First-principles data

Within HSE, P substituting for As in Sr2Ru2As2N (C2/m) (1 in 8) (remark: doubtful: it includes the strain energy of another functional's geometry) is found to have a substitution energy of -0.33 eV.

Within HSE, an Al substitutional on Ge (AlGe) (6-fold site) in EuCoGe3 (I4mm) (1 in 15) (remark: doubtful: it includes the strain energy of another functional's geometry) is found to have a substitution energy of 0.07 eV.

Within r2SCAN+SOC, a Cd substitutional on Zn (CdZn) (4-fold site) in Ca2Zn3GaGe4 (C222) (1 in 9) (remark: doubtful: it includes the strain energy of another functional's geometry) is found to have a substitution energy of 0.30 eV.

Within PET-OMAD-S (machine-learned potential), a Sn substitutional on As (SnAs) (site 2 of 2) in In2Al3As4Sb (I-4m2) (1 in 12) is found to have a substitution energy of 1.48 eV.